Computed values

* BeIn₂S₄ (Fd-3m, No. 227): r2SCANh cell volume per atom 19.7 A^3/atom
* antiperovskite Mn₃AgN (Pm-3m, No. 221): PBE ΔE_f -0.08 eV per atom